DFT results

* tetragonal GeSc<sub>2</sub>S<sub>2</sub>Te<sub>2</sub> (I-4m2): DFT-r2SCAN (remark: doubtful: it includes the strain energy of another functional's geometry) ΔE<sub>f</sub> -1.12 eV/atom
* RuW2NbO8 (Cmmm): MACE-MPA-0 (machine-learned potential) (remark: doubtful: it relaxed to a cell whose proportions differ from the given one's by over 8%) Hill shear modulus 55.31 GPa, modulus of elasticity (Hill average) 150.4 GPa, ν<sub>VRH</sub> 0.359, aggregate compressional wave velocity V<sub>P</sub> 5.632 km s⁻¹, polycrystalline transverse sound velocity 2.639 km s⁻¹, Debye temperature (elastic) 386.1 K
* hexagonal NiCoMn<sub>2</sub>Ge<sub>2</sub> (P-6m2), biaxially strained by -1.5% in the (0001) plane, cell otherwise fixed: DFT-PBEsol magnetization M 0.86 μB per atom
* PtSe2, sheet, -0.5% uniaxial strain in its plane, at right angles to a shortest lattice vector: PET-OMAD-S (machine-learned potential) lowest zone-centre optic mode frequency (negative when imaginary) 177.6 1/cm
* tetragonal Pd<sub>2</sub>GeSi (P4/mmm): DFT-PBEsol density of states within about 0.2 eV of the Fermi energy 0.480 states/eV per atom, ⟨v<sub>F</sub>⟩ 6.631 10⁵ m/s, directionally averaged bare plasma frequency 6.834 eV, Drude plasma frequency for light polarized in the basal plane 6.714 eV, ω<sub>p</sub> ∥ c 7.067 eV, direction-averaged ρλ 8.263 10⁻¹⁶ Ω m²
* cubic AlCuPtNi (F-43m): DFT-r2SCAN (remark: doubtful: it includes the strain energy of another functional's geometry) ΔE<sub>f</sub> -0.47 eV/atom
* rhombohedral Cd<sub>2</sub>SSe (R-3m): DFT-PBEsol atomic volume 21.0 Å³ per atom
* Fe4Zr2Ge5 (Ibam): DFT-PBE largest single-site spin moment (m<sub>max</sub>) 2.170 Bohr magnetons
* trigonal ScBN<sub>2</sub> (P-3m1), at the lattice parameters of AlBN<sub>2</sub>: r2SCAN+rVV10 ⟨d<sub>NN</sub>⟩ 1.776 Å, ⟨d<sub>NN</sub>⟩ (Sc site, 3-fold coordination) 1.902 Å
* dwornikite (H<sub>2</sub>NiSO<sub>5</sub>), uniaxially strained by +2% along [001]: DFT-PBE magnetization M 0.22 μB per atom
* Al<sub>2</sub>TeSe, 2D form, in-plane ε<sub>xx</sub> = ε<sub>yy</sub> = +1%: DFT-PBEsol electron affinity χ 3.80 eV
* trigonal Sn<sub>2</sub>S<sub>3</sub>Se (P3m1): DFT-HSE06 theoretical smallest direct gap 1.992 eV
* tetragonal aluminum orthovanadate (AlVO<sub>4</sub>) (I-4m2), (100) in-plane biaxial strain of +1%: GW (G₀W₀@PBE) theoretical smallest direct gap 1.791 eV
* tetragonal WSnO<sub>5</sub> (I4mm), at the lattice parameters of VWO<sub>5</sub>: DFT-PBE theoretical smallest direct gap 2.949 eV
* R8 elemental silicon (R-3): Tersoff (force field) Hill shear modulus 40.06 GPa, modulus of elasticity (Hill average) 104.8 GPa, single-crystal elastic constant C11 155.8 GPa, single-crystal elastic constant C12 66.06 GPa, single-crystal elastic constant C13 50.23 GPa, single-crystal elastic constant C33 175.3 GPa; vs observed: Si (Fd-3m): shear modulus = 66.2 GPa, Young's modulus = 162 GPa
* AuBiAsF (P3m1): PET-MAD-S 1.6 (machine-learned potential) (remark: doubtful: it includes the strain energy of another functional's geometry) ΔE<sub>f</sub> -0.46 eV/atom